Simulation summary

formula  symmetry  case  functional  remark  result  experimental value
ZnCuP  P-62m  -  HSE  -  energy of formation -0.05 eV per atom  -
SnGeSi  C2/m  -  PET-OMAD-S (machine-learned potential)  -  volume 25.2 Å³ per atom  -
ZrRuRhGa  F-43m  -  GGA-PBEsol  -  density of states within about 0.2 eV of the Fermi level 0.100 states/eV per atom  -
VCr2  Fd-3m  -  HISS  -  density of states within about 0.2 eV of the Fermi level 0.575 states/eV per atom  -
NaRuF6  R-3  -0.5% biaxial strain parallel to (0001)  DFT-LDA  -  largest spin moment on one atom 2.030 μB  -
TiIrRhAl  I-4m2  -  r2SCAN+SOC  -  density of states within about 0.2 eV of the Fermi level 0.258 states/eV per atom; mean Fermi velocity 6.369 10⁵ m/s  -
Zr2Cu2GaAl  P-6m2  on the lattice of Zr2Pt2GaAl  r²SCAN  -  resistivity times mean free path, ρλ (along c) 4.598 10⁻¹⁶ Ω m²  -
ordered CaCd0.5Zn0.5Se2  R3m  -  PET-MAD-S 1.6 (machine-learned potential)  without LO-TO splitting  top optical phonon 270 cm⁻¹  -
Sc3SiTe2  C2/m  -  HISS  -  volume 23.6 Å³ per atom  -
Cs2KAlCl6  Fm-3m  -  r²SCAN  -  volume 30.2 Å³ per atom  -
Co2N  Pnnm  -  PET-OMat-S (machine-learned potential)  -  lowest optical phonon at the zone centre (negative if imaginary) 114.5 cm⁻¹  -
Ga2AsSb  P3m1  -  HISS  -  calculated band gap 0.56 eV  GaAs0.5Sb0.5 (alloy, F-43m): band gap 0.81 eV
Cs2SiAs2  Ibam  -  r²SCAN  -  highest zone-centre vibration of the computed cell 404.8 cm⁻¹  -
ordered K0.5Na0.5SbO2  C2  -  GGA-PBEsol  -  bulk modulus 26 GPa  -
MgP2O6  P-31m  -  HSE  -  calculated smallest direct gap 8.747 eV  -
CaMg3H4As4  P2  -  TM  -  volume 18.0 Å³ per atom  -
Ba2SnS4  Ama2  -  r2SCAN-L  -  calculated band gap 2.78 eV  -
TaMo5  P-1  -  PET-MAD-S 1.6 (machine-learned potential)  -  volume 16.1 Å³ per atom  -
LuScAs2O8  I-4  -  Hartree-Fock  -  volume 11.0 Å³ per atom  -
Sn7S5Se2  R-3m  in the Pb7S5Se2 lattice  r²SCAN  without LO-TO splitting  top optical phonon 205 cm⁻¹  -
Hf2MoCu  P4/mmm  -  r²SCAN  -  resistivity at 300 K 26.2 μΩ cm  -
Ge4Se2STe  Cmmm  -  HSE  -  volume 22.5 Å³ per atom  -
Cs3Rb3Au2Br4  C2/m  -  GGA-PBEsol  -  mean electron mass 0.63 electron masses  -
K3Sc2AlSb3H3  R3  -  HSE  -  elastic constant C33 20.81 GPa; elastic constant C44 9.77 GPa; Poisson's ratio (Hill average) 0.318; longitudinal speed of sound in a polycrystal 3.402 km/s; transverse speed of sound in a polycrystal 1.759 km/s; elastic Debye temperature 191.9 K  -
PtAg5  Cmmm  -  GGA-PBEsol  without LO-TO splitting  top optical phonon 184 cm⁻¹  -
Pb3ZnSeTe3  Cm  in the Cd3ZnSeTe3 lattice  GGA-PBEsol  -  lowest optical phonon at the zone centre (negative if imaginary) 25.09 cm⁻¹  -
Sn2PtS2Se4  P3m1  -  DFT-LDA  doubtful: it includes the strain energy of another functional's geometry  energy of formation -0.35 eV per atom  -
ordered Cd0.5Zn0.5Se  R3m  +2% biaxial strain in (0001), no Poisson relaxation  r²SCAN  -  mean distance to the nearest neighbour 2.532 Å; shortest distance from Se to its first shell of neighbours 2.462 Å; longest distance from Se to its first shell of neighbours 2.673 Å  -
CdAs2PbO6  R3  -  DSH  -  calculated smallest direct gap 3.298 eV  -
Sc2ZnSnO6  R3  uniaxially strained by +2% along [0001], zero transverse strain  HSE  -  calculated band gap 4.74 eV  -
Zr4InSiC2  P-6m2  -  SevenNet-0 (machine-learned potential)  -  volume 17.5 Å³ per atom  -
NbNi2Al  P4/mmm  in the NbPd2Al lattice  r2SCAN+rVV10  -  calculated band gap 0.00 eV  unstrained NbNi2Al (Heusler, Fm-3m): band gap 0 eV (a metal, no gap)